According to r2SCAN ΔSCF, a pair made of a silicon monovacancy and sulfur on the oxygen site in alpha-quartz silica (charge +2, atom: S with 3 O at 1.54 to 1.57 Å, part of the defect) (remark: such values missed their lab check, which had only other elements) has a S 2p XPS shift due to final-state effects (referenced to sulfur substituting for oxygen in the 0 charge state) of 0.49 eV.